DFT results

formula	symmetry	case	expt.	functional	remark	magnetic moment per atom [μ_B/atom]
Bi2FeAlO6	R3	+1.5% biaxial strain in (0001), no Poisson relaxation	-	LDA	-	0.5
La2TiMnO6	Fm-3m	-	-	AM05	-	0.1
Cu2MgMn3O8	R-3m	-	CuMg0.5Mn1.5O4 (alloy, spinel, Fd-3m): saturation moment per atom 0.399 μB (4.2 K, treated at 900 C in O2, furnace cooled)	rSCAN	-	0.6
zinc-blende nickel(II) oxide	-	-	-	rSCAN	-	1.0
Mn4Te3Se	Pm-3m	-	-	PBEsol	not the ground state	2.2
Na2CuGe2O6	P21/c	-	-	PBEsol	-	0.1
BaSrVSnO6	P3m1	-	-	PBE+U	-	0.1
Cu2Co2AsSb	P4mm	uniaxially strained by +1.5% along [110], zero transverse strain	-	PBEsol	-	0.0
FePtNi2	Pmmm	-	-	PBEsol	-	1.1
CrRuAs2	Pmc21	-	-	SCAN	-	0.7
HfVO4	Pc	+0.75% (010) biaxial strain	-	PBEsol	-	0.2
KNaNiF4	Fmm2	at 2.5 GPa	-	LDA	-	0.0
CoNi2AgAl4	Pmmm	-	-	PBEsol	-	0.1
CoAg	P-6m2	uniaxially strained by -3.6% along [11-20], zero transverse strain	-	PBEsol	-	0.8
VZrS2Se2	P-3m1	-	-	WC	-	0.2
Fe3GaO6	R3	-1% biaxial strain in the (0001) plane	-	LDA	-	0.5
Rb2K2Ni2O5	P21/c	-	-	PBE+U	-	0.0
Hf3Co2Cu2Sn4	C2/m	-	-	PBE	-	0.1
Ca6ZnCoTi2O12	R32	-	-	PBE	-	0.1
Mn2AgTe4	Fd-3m	-	-	PBE	-	1.0
CrWN2	P-6m2	-0.5% (0001) biaxial strain	-	revPBE	-	0.3
Fe2CoNi	P4/mmm	-	-	PBEsol	-	1.9
VNbO4	Cmmm	+1% (001) biaxial strain	-	PBE	-	0.3
alpha-manganese(II) sulfide	Fm-3m	-	-	r²SCAN	not the ground state	2.5
TiBiFe2O6	R3	at 6 GPa	-	PBE	-	0.0
kappa-Fe3AlC	Pm-3m	-	-	PBEsol	-	0.6
HfZr2MoO8	Pmm2	-	-	r²SCAN	-	0.2
V4Ir7Si6	Im-3m	-	-	PBE	-	0.3
Heusler MnAu2Al	-	-	saturation moment per atom 0.775 μB	rSCAN	-	1.0
KScCo2O6	P4/mmm	-	-	PBEsol	-	0.3
Co3Au3Sn2	R3m	under 6 GPa	-	LAK	-	0.7
Mn3Fe3Ga2	Amm2	-3% (010) biaxial strain	-	PBEsol	-	1.4